When Al2Fe3In [P4/mmm] is calculated with DFT-LDA (remark: doubtful: it relaxed to a cell whose proportions differ from the given one's by over 8%), the near-Fermi-level density of states (DOS, window half-width ≈ 0.2 eV) is 1.172 states/eV per atom, the spin polarization near the Fermi level is -63.74 % and the largest single-site spin moment (m_max) is 0.734 μ_B.
We ran r²SCAN on AuS2 [Pa-3] and found that its mass density is 7.361 g/cc, its mean nearest-neighbour distance is 2.213 Å, its unit-cell edge length a is 6.176 Å and its ⟨d⟩ from the Au site to its 6 NNs is 2.640 Å.
We ran r²SCAN on SrCaY2Au4Zn4 [C2/m] (+1.2% biaxial strain in the (001) plane) and found that its unit-cell edge length a is 17.19 Å, its unit cell dimension b is 4.575 Å, its c is 7.761 Å, its mass density is 8.337 g/cc, its mean nearest-neighbour distance is 2.787 Å and its distance from zinc to the closest atom in its first coordination shell is 2.586 Å.
When Na4PdPtSe4 [Cm] is calculated with SevenNet-0 (machine-learned potential), the heat of formation is -0.83 eV atom⁻¹.
We ran HSE on Ce2O2Te [P-3m1] and found that its net magnetization is 0.40 μ_B/atom.
When F3Rh [R-3c] is calculated with MS2, the computed energy band gap is 1.75 eV.
We ran HSE on AsBi2Ga4Sb [P3m1] and found that its lowest zone-centre optic mode frequency (negative when imaginary) is 28.38 cm^-1.
We ran GGA-PBEsol on TiMoSi2 [C2/m] and found that its bulk elastic modulus is 176 GPa.
We ran GGA-PBEsol on Hg4STe3 [R3m] and found that its lowest zone-centre optic mode frequency (negative when imaginary) is 16.09 cm^-1.
We ran GGA-PBEsol on Cd4MgSe5 [R3m] (+2.4% biaxial (0001) strain at constant perpendicular cell length) (remark: without LO-TO splitting) and found that its highest phonon wavenumber at q = 0 (without LO–TO splitting) is 279 cm^-1.
When B2Pt6Sr [P6/mmm] is calculated with r²SCAN, the near-Fermi-level density of states (DOS, window half-width ≈ 0.2 eV) is 0.257 states/eV per atom.
When NiPdSn4 [P4/mmm] (P = 4 GPa) is calculated with r²SCAN, the lowest zone-centre optic mode frequency (negative when imaginary) is 81.24 cm^-1.
When BaCaSn2Zn2 [P-3m1] is calculated with GGA-PBEsol, the heat of formation is -0.55 eV atom⁻¹.
We ran EAM (force field) on Ni3Ti5 [P4/mmm] and found that its bulk elastic modulus is 119 GPa.
When WZn7 [Fm-3m] is calculated with PET-OMat-S (machine-learned potential), the heat of formation is 0.05 eV atom⁻¹.
We ran optB88-vdW+SOC on Al3Co4Ti [I4/mmm] and found that its near-Fermi-level density of states (DOS, window half-width ≈ 0.2 eV) is 0.647 states/eV per atom, its largest single-site spin moment (m_max) is 0.258 μ_B and its largest magnitude of the atomic orbital moment μL is 0.005 μ_B.